Simulation summary

formula & symmetry & case & theory & remark & theoretical smallest direct gap [eV] & experiment \\
\hline
InSb$_3$Se$_2$Te$_4$ & - & atomically thin sheet & HSE06 & - & 1.397 & - \\
WMoSe$_3$Te & - & atomically thin sheet, ε$_{xx}$ = +1.5%, other strain components zero, x ∥ shortest lattice vector & HSE06@PBE & - & 1.859 & - \\
Ba-Sn compound Ba$_3$Sn$_2$ & P4$_3$2$_1$2 & - & HSE06 & - & 1.039 & - \\
titanium dioxide & Pnma & under biaxial strain of -3% in the (001) plane & GLLB-SC & - & 5.458 & unstrained TiO2 (anatase, I41/amd): smallest direct gap = 3.5 eV \\
tungsten disulfide & - & atomically thin sheet & HSE06 & - & 2.460 & - \\
Ga$_2$AlP$_2$As & P3m1 & - & GW (G0W0 from PBE) & - & 1.700 & - \\
TiSiC2 & P63mc & -4.5% uniaxial strain along [1-100], other dimensions held & GLLB-SC & - & 1.671 & - \\
Cd$_5$S$_3$SeTe & Imm2 & at p = 6 GPa & PBE & - & 0.672 & - \\
Li$_6$SiWO$_8$ & Pm & - & HSE06@PBE & - & 5.308 & - \\
SnPb$_2$SeTe$_2$ & P$\bar{3}$m1 & +2.4% uniaxial strain parallel to [11$\bar{2}$0] & PBE0 & - & 1.058 & - \\
Na3SbS4 & I-43m & +4.5% shear strain between [001] and [110] & SCAN & - & 2.156 & - \\
MgPbZnS$_3$ (magnesium lead zinc sulfide) & P3m1 & with the lattice vectors of MgCdZnS$_3$ & LDA & - & 1.427 & - \\
Cd$_2$ZnCl$_6$ (cadmium zinc chloride) & - & atomically thin sheet & HSE06 & - & 5.819 & - \\
SnGeSi$_2$O$_8$ & Pmmm & shear strain of +2.25% between the [100] and [001] directions & RPBE & - & 1.593 & - \\
Ge$_2$Si & C2/m & at p = 8 GPa & LDA & - & 0.953 & - \\
GeSc$_4$Te$_7$ & P$\bar{3}$m1 & - & PBE+D2 & - & 1.025 & - \\
Pb$_3$Ti$_2$SnO$_9$ (lead titanium tin oxide) & Cm & shear strain of +4.5% between the [001] and [010] directions & HSE06 & - & 3.765 & - \\
YGaP2 & P3m1 & on the lattice of InGaP2 & PBEsol & - & 1.222 & - \\
Te$_2$MoO$_9$ & Cmmm & with the lattice vectors of W$_2$MoO$_9$ & PBEsol & doubtful: the gap is so narrow that the bands may be crossed or inverted & 1.229 & - \\
rutile SnO2 & P42/mnm & +1% biaxial strain in the (001) plane & HSE06@PBE & - & 2.648 & unstrained SnO2 (P42/mnm): band gap = 3.6 eV (bulk) \\
rock-salt RbI & Fm-3m & at 1.5 GPa & rSCAN & - & 4.617 & RbI (rocksalt, Fm-3m) at ambient pressure: band gap = 6.1 eV \\
ordered Sn$_{0.25}$Si$_{0.25}$Ge$_{0.5}$ & P$\bar{4}$m2 & under biaxial strain of -1% in the (001) plane & PBE0 & - & 1.166 & - \\
Se$_3$Cl$_2$ & P2$_1$/c & - & SCAN & - & 1.866 & - \\
orthorhombic SiSe2 & Ibam & +1.5% biaxial strain in the (001) plane & GW (G0W0 from PBE) & - & 3.513 & - \\